DFT results

Zr3CoBi (P21/m, monoclinic) / optB86b-vdW (remark: doubtful: it includes the strain energy of another functional's geometry) / E_form: -0.37 eV atom⁻¹
BaCoAuP(100) surface (P4/nmm, tetragonal), 7.6 Å film / DFT-LDA / E_vac − EF: 3.55 eV